According to GAM, Li3TaO4 (I-42m) (on the lattice of Li3VO4) has a total (electronic + ionic) dielectric constant of 6.0.
According to GGA-PBEsol, RbMgAsBrCl5 (P1) has a total (electronic + ionic) dielectric constant of 9.8.
According to r²SCAN, AgAlSnTe3S (P1) has a total (electronic + ionic) dielectric constant of 11.4.
At the r²SCAN level, Al1 Ga1 In2 Se6 (P1) (at a pressure of 2 GPa) shows a total (electronic + ionic) dielectric constant of 10.3.
At the GGA-PBEsol level, Ni1 O6 Sr1 Te1 (P312) (remark: doubtful) shows a total (electronic + ionic) dielectric constant of 10.8.
At the GGA-PBEsol level, Ga2Al3P3As2 (R3m) (+1% biaxial strain in the (0001) plane, other dimensions held) (remark: doubtful) shows a total (electronic + ionic) dielectric constant of 12.3.
At the GGA-PBEsol level, Al2 Na2 S3 Se1 (C2) shows a total (electronic + ionic) dielectric constant of 8.1.
Measurements on unstrained O2 Si1 (amorphous, fused silica) find a static permittivity of 3.78. According to r²SCAN, O2 Si1 (P21/c) (+1.5% (100) biaxial strain) has a total (electronic + ionic) dielectric constant of 3.8.